Calculated properties

| Formula | Space group | Case | Theory | Remark | Result |
|---|---|---|---|---|---|
| LaRe2Si2 | Imma, orthorhombic | r²SCAN geometry, a < b < c setting | r2SCAN + Boltzmann transport with a constant relaxation time | this method missed its lab check on Hall coefficients for a constant mean free path; a component's sign depends on the scattering that is assumed; so anisotropic that a polycrystal's value can lie far from the mean | low-field ordinary Hall constant at 295 K for a field applied along the a direction (positive if hole-like) -3.35 ×10⁻¹⁰ m³/C; ordinary Hall coefficient for B ∥ b and ωcτ ≪ 1 at 295 K (RH < 0 for electrons) -3.92 ×10⁻¹⁰ m³/C; normal Hall coefficient at 295 K in a weak magnetic field parallel to c (negative for n-type conduction) 1.93 ×10⁻¹⁰ m³/C; direction-averaged ordinary low-field Hall coefficient RH at 295 K (negative for electrons) -1.78 ×10⁻¹⁰ m³/C |
| P42/nmc-phase ZrO2 whose cation sites are 6.25% La and whose anion sites are 3.12% H | - | fully relaxed, single Zr30La2O62H2 SQS | r2SCAN+rVV10 | - | mean La charge state from Bader partitioning, positive for electron loss 2.14 e; mean Zr charge state from Bader partitioning, positive for electron loss 2.69 e; mean O charge state from Bader partitioning, positive for electron loss -1.35 e; mean H charge state from Bader partitioning, positive for electron loss -0.61 e |
| bare Cu(111) surface | - | RuO4 adsorbed on a full inhibitor layer of acetylacetone (enol) (bound by Hacac → C5H7O2* + ½ H2; 2.7 per nm²), in-plane cell area 1.48 nm² | optB88-vdW//r2SCAN+rVV10 | not checked against measurements; the inhibitors move aside, over an unknown barrier | E_ads of the molecule (negative = bound) -3.15 eV |
| bare C54-phase TiSi2(001) | - | C atom (bonded to 2 F and C, and to Si of the surface) of intact adsorbed hexafluorobutadiene, surface concentration Γ = 0.64 nm⁻² | RPBE ΔSCF on r2SCAN+rVV10 geometries | not checked against measurements; the thin slab distorts; the surface is metastable, as it has a lower form; at best metastable, as a reacted form is lower | EB(C 1s) + Φ(adsorbate-free surface) − EB(C 1s, C bonded to 2 F and C in C4F6 gas) -3.95 eV |
| gaseous tetrakis(isocyanato)silane (Si(NCO)4) | - | O atom (bonded to C; one of 4 alike), isolated molecule | r2SCAN ΔSCF on r2SCAN+rVV10 geometries | - | EB(O 1s) (E_vac = 0, calibrated to one experimental line) 540.17 eV; O 1s BE shift from O with 2 bonded H neighbors in H2O vapor 0.27 eV; initial-state term of ΔEB(O 1s) relative to O attached to 2 H in H2O gas 1.91 eV; screening contribution to the O 1s binding energy shift with respect to O bound to 2 H atoms in gaseous H2O -1.64 eV |
| a-InGaZnO4 | - | In atom (bonded to 5 O; 3.74 Å from the defect) at an O vacancy holding one H (charge -1; as H on metal; the missing O was bonded to 1 In and 2 Zn; nearest metals Zn at 1.9 Å, In at 2.2 Å, Zn at 2.4 Å, Ga at 3.0 Å and Zn at 3.5 Å) | HSE06 on r2SCAN geometries | such values missed their lab check, which had only other elements; a learned potential made the glass; metals trap two of the electrons, and in HSE06 such forms are almost never as stable as charge +1 | C_Q (e²qQ/h) of ¹¹⁵In 231 MHz |
| H-covered Mo(110) at a coverage of 1.2 H atoms/nm², starting from the clean surface | - | 0.84 nm² slab cell | RPBE//r2SCAN+rVV10 | r2SCAN+rVV10 missed its lab check on level shifts | work function 4.40 eV; ΔΦ relative to the unmodified surface 0.02 eV |
| amorphous indium gallium zinc oxide (In:Ga:Zn = 3:1:1 in atomic ratio) with interstitial chlorine | - | for EF at the CB minimum and ½Cl2 as the reservoir, at the position where Cl settles at charge -1 as chloride, with bond distances to In of 2.60, 2.65 and 2.85 Å | HSE06 | a learned potential made the glass; not checked against measurements; one site in one model | energy required to form the defect in charge state -1 -0.60 eV |
| a-InGaZnO (In:Ga:Zn = 5:1:3) | - | O atom (bonded to 1 In, 1 Ga and 1 Zn; 2.84 Å from the defect) at an O vacancy holding one H (charge +1; as H on metal; the missing O was bonded to 2 In, 1 Ga and 1 Zn; nearest metals Ga at 2.0 Å, In at 2.3 Å, In at 2.5 Å, Zn at 2.5 Å and In at 3.4 Å) | LAK on r2SCAN geometries | such values missed their lab check; a learned potential made the glass | ¹⁷O NMR quadrupolar coupling parameter C_Q 4.68 MHz |
| wurtzite GaN | P63mc | Ce on Ga's site | r2SCAN with HSE06 band edges | not checked against measurements | zero-phonon line (ZPL) for hole capture at q = 0 2.29 eV; reorganisation energy λ for hole capture by a centre of charge 0 0.39 eV; average phonon energy for hole capture in charge state 0 76 meV; lower bound on the electron–phonon coupling strength (Huang–Rhys S) for hole capture at defect charge 0 5.1; classical energy barrier for hole capture by multiphonon emission at charge 0 2.32 eV; emission linewidth at room temperature for hole capture by the 0 charge state 0.43 eV |
| antimony–lead neutral-atom pair in isolation | - | lowest state found, referenced to the free atoms | scalar-relativistic MP2 | not checked against measurements; lacks spin-orbit coupling, which matters here | two-body interaction energy at 2 Å separation 2.747 eV; two-body interaction energy at 2.2 Å separation -0.286 eV; two-body interaction energy at 2.4 Å separation -1.685 eV |
| Ti(NMe2)4 adsorbed on Si(100)-(2×1), with one F on each dimer atom | - | molecularly adsorbed at 0.85 per nm² | r2SCAN+rVV10 | partly dissociated, with a bond stretched by over 18%; at best metastable, as a reacted form is lower in r2SCAN+rVV10 | shortest Ti_ads–F_surf bond distance 2.18 Å; shortest N_ads–Si_surf bond distance 1.86 Å; largest Δr(Ti–N) upon adsorption 0.374 Å; largest Δr(C–N) upon adsorption 0.045 Å; largest Δr(C–H) upon adsorption -0.015 Å |
| N at the Σ5 symmetric tilt grain boundary on the (310) plane with [001] tilt axis in fcc Rh | - | solute concentration at the boundary of 1 atom/0.91 nm² | r2SCAN | not checked against measurements | free-surface segregation energy, ΔE_seg^FS, relative to interstitial solute in bulk Rh, for the lowest-energy site on either fracture surface (negative = segregation favored) -2.47 eV |
| Hf2Si | I4/mcm | jump of one host Hf atom into a neighboring Hf vacancy, 3.11 Å jump with fractional vector 0.19, -0.19, -0.5 | LAK + a wind-force scattering model | the same calculation in r2SCAN missed its lab check; its sign is often wrong in transition metals | electron-wind parameter K = ρZ_wind for I ∥ jump vector, counted negative when the wind drives the atom along the electron flow 330 μΩ cm |
| polar o-phase of HfO2 (Pca2₁) | - | (011) film, -3% biaxial strain, homogeneous switching with exchange of the polar and spacer layers | r2SCAN | the same calculation in r2SCAN+rVV10 missed its lab check; real films switch at far lower fields | intrinsic Ec from the steepest slope of the path (forward) 17.3 MV/cm; backward-switching intrinsic Ec, from the steepest gradient of the energy–polarization path 17.3 MV/cm |
| silicon (amorphous, hydrogenated, 10 at.% H, cell formula H12Si108) | - | one CH4 molecule, at one cell's bottleneck, in a ring of 11 Si atoms, centred 2.05 Å from the nearest atom of the undisturbed glass, closest contact H to Si 1.78 Å, at the transition state | r2SCAN+rVV10 | a learned potential made the glass; bonds of the glass change; a lower path may be missing | 13th highest harmonic frequency of the guest (host atoms fixed) 380 1/cm; 14th highest harmonic frequency of the guest (host atoms fixed) 320 1/cm |
| Cr3Si | Pm-3n, cubic | randomly placed Si vacancies, 25% of Si sites, equivalent to 6.2 per 100 total lattice sites | PBEsol | - | root mean square deviation (RMSD) of atomic positions from the lattice sites 0.05 Å; largest principal strain against the perfect crystal at equal volume (in any cell, uncertain by up to 2 points) 0.1 % |
| polar Pca2₁ HfO2 with cation-site fractions of 12.5% Y and 12.5% Nb | - | fully relaxed, single Hf24Y4Nb4O64 SQS | r2SCAN+rVV10 | - | effective coordination number around O 3.3; average bond distance of O to its bonded neighbors 2.126 Å |
| clean GaAs(110) surface | - | reaction SiH4(g) → SiH3* + H* (dissociative adsorption; SiH3 goes to the As atom and H to the Ga atom) at two bonded surface atoms (bare Ga and bare As), in-plane supercell area 1.35 nm² | transition-state theory on r2SCAN+rVV10 | this method missed its lab check on barriers; a lower path may exist | log10 of the reaction rate per free site in s⁻¹ from the gas at 1 Torr and 400 °C -3.3; log10 of the reaction rate per free site in s⁻¹ from the gas at 1 Torr and 550 °C -2.0; log10 of the reaction rate per free site in s⁻¹ from the gas at 1 Torr and 700 °C -1.2; log10 of the rate constant in s⁻¹ from the adsorbed state at 400 °C 3.5; log10 of the rate constant in s⁻¹ from the adsorbed state at 550 °C 5.1; log10 of the rate constant in s⁻¹ from the adsorbed state at 700 °C 6.2 |
| HfSiSe | P4/nmm, tetragonal | at the r2SCAN equilibrium geometry | PBEsol + Boltzmann transport with a constant mean free path | the same calculation in r2SCAN missed its lab check; so anisotropic that a polycrystal's value can lie far from the mean | apparent carrier density 1/(e·abs(⟨RH⟩)) at 295 K 0.311 ×10²² cm⁻³; 295 K Hall mobility per nm of MFP 6.38 cm² V⁻¹ s⁻¹ |
| selenium–cadmium neutral-atom pair in isolation | - | spin treatment: unrestricted, state: lowest found | scalar-relativistic r2SCAN | - | ⟨S²⟩ at 0.7 Å 0.59; ⟨S²⟩ at 0.8 Å 0.00; ⟨S²⟩ at 0.9 Å 0.00; ⟨S²⟩ at 1 Å 0.00; ⟨S²⟩ at 1.1 Å 0.00; ⟨S²⟩ at 1.2 Å 0.00 |
| rock salt GaN with Zn on 12.5% of the cation sites and Mo on 4.17% of the cation sites | - | stress-free, one quasi-random Ga40Zn6Mo2N48 cell | r2SCAN | the same calculation in r2SCAN+rVV10 missed its lab check | E − Ewz 791.9 meV per formula unit |
| unsupported (11-20) slab of corundum-type α-Al2O3 (space group R-3c) containing 4 cation layers | - | 4.8 x 4.8 x 13.0 Å reference cell for hkl, uncovered surfaces | one-shot HSE06 on r2SCAN+rVV10 orbitals and geometries | not checked against measurements | specific surface energy (mean of both faces) 2.12 J/m²; energy relative to the bulk α (corundum, R-3c) phase 588.7 meV per cation |
| a-InGaZnO (In:Ga:Zn = 3:1:2) | - | O atom (bonded to 3 In; 3.96 Å from the defect) at interstitial H (charge +1; as a hydroxyl; nearest metals In at 2.6 Å, In at 2.7 Å, Ga at 2.9 Å, In at 3.0 Å and Ga at 3.1 Å) | HSE06 on r2SCAN geometries | such values missed their lab check; a learned potential made the glass | ¹⁷O NMR quadrupolar coupling parameter C_Q 5.51 MHz |
| P in place of one Ir atom 0.8 Å below the Si-terminated IrSi(011) surface | - | axes b < a < c, P relaxes off the site | BEEF-vdW on rescaled rev-vdW-DF2 geometries | the same calculation in rev-vdW-DF2 missed its lab check on pure metals; metastable, as the impurity lies lower away from the site | substitution energy E_sub with PH3 gas minus 3/2 H2 as the P reservoir and solid Ir as the Ir reservoir 1.09 eV |
| bare W(110) | - | tetrakis(dimethylamido)hafnium adsorbed on a full inhibitor layer of bis(dimethylamino)dimethylsilane (bound by SiMe2(NMe2)2 → SiC4H12N* + C2H6N*; 1.3 per nm²), less one molecule per cell,, 1.48 nm² cell | rev-vdW-DF2//r2SCAN+rVV10 | not checked against measurements | E_ads of the molecule (negative = bound) -1.96 eV |
| gas-phase dissociative electron attachment e⁻ + SiH3(OPh) → SiH3 + OPh⁻ | - | - | ωB97M-V//ωB97X-D3(BJ) | not checked against measurements | thermochemical threshold at 0 K 1.76 eV |
| gaseous BMe2(StBu) | - | name: (tert-butanethiolato)dimethylborane | binary-encounter-Bethe (BEB) theory on Hartree-Fock orbitals with an ωB97M-V threshold | not checked against measurements | electron-impact TICS at 10 eV 0.177 Å²; electron-impact TICS at 12 eV 0.779 Å²; electron-impact TICS at 15 eV 2.52 Å²; electron-impact TICS at 20 eV 7.45 Å²; electron-impact TICS at 30 eV 14.6 Å²; electron-impact TICS at 50 eV 20.5 Å² |
| antipolar Pbca-ZrO2 with 3.12% of the host cations replaced by strontium and 1.56% of the oxygen sites left vacant to compensate | - | on a (001) polar-phase template at -1% epitaxial strain, in its own energetically favored orientation, one Zr31SrO63 quasirandom configuration | HSE06 on r2SCAN+rVV10 geometries | not checked against measurements | ΔE vs. polar Pca21 film -13.2 meV per formula unit |
| conversion of HCl + Ti(OH)3(OSi(OH)3) to Si(OH)4 + TiCl(OH)3 in water | - | non-ionized species at 1 mol·L⁻¹ in pure water, solvent not modeled explicitly | DLPNO-CCSD(T)/CBS//B3LYP-D4 plus ωB97M-V/SMD solvation | checked against only a few measurements | ΔG_rxn at 25 °C -31.6 kJ/mol |
| Cu2O(100) with 5.6 bridging OH per nm² (a model of copper's native oxide) | - | reaction O-H* + HfCp2Cl2 → O-Hf(C5H5)Cl2* + CpH (HfCp2Cl2 = dichlorobis(cyclopentadienyl)hafnium), 1.43 nm² cell | HSE06-D3(BJ)//r2SCAN+rVV10 | not checked against measurements | reaction energy from the separated reactants to the adsorbed products -0.75 eV; overall reaction energy, separated reactants to separated products -0.90 eV; reaction energy including product desorption, relative to the separated reactants, with the surface annealed -1.15 eV |
| a single Ir adatom on bare CoSi2(111), ending in a Si-Co-Si trilayer | - | including any reaction with the surface | r2SCAN+rVV10 | this method missed its lab check; it reacts with the surface, and a lower structure may well be missing | adatom binding energy Eb, free-atom reference (positive = bound) 7.97 eV |